Q: What does DFT (r2SCAN) give for Sr$_3$Ge$_5$ (Cmcm, orthorhombic)?
A: The average QTAIM charge of Sr is 1.34 e and the average QTAIM charge of Ge is -0.81 e.

Task: estimate the DFT (r2SCAN) result for CsRb$_6$KO (P1, triclinic).
Answer: Fermi-level DOS projected onto O 2p orbitals (per eV per O atom) 0.10